- indium gallium aluminum nitride (In2Ga3Al3N8) in No. 6, Pm chemical order, 67% hetero-pairs: DFT-LDA (remark: doubtful: it includes the strain energy of another functional's geometry) energy difference ΔE with respect to the Pm arrangement having 60% dissimilar-atom pairs -1.076 meV per atom